Computed values

| crystal | system | method | remark | change in the interfacial barrier E_C − E_F on ferroelectric switching (P away from minus toward the electrode) [eV] |
|---|---|---|---|---|
| polar o-phase (Pca21) Hf0.5Zr0.5O2(001) with CoAl(110) top and bottom contacts shorted together | 8 cation layers, ordered cation arrangement, CsCl-type CoAl pseudomorphic to the film, single ferroelectric domain, abrupt junctions, P relative to centrosymmetric cubic fluorite | spin-polarized r2SCAN+rVV10 on geometries relaxed without spin | the same calculation in r2SCAN+rVV10 missed its lab check; the electrode is strained by up to 6.9%; sensitive to spin; includes any change in the interface's bonding | -1.28 |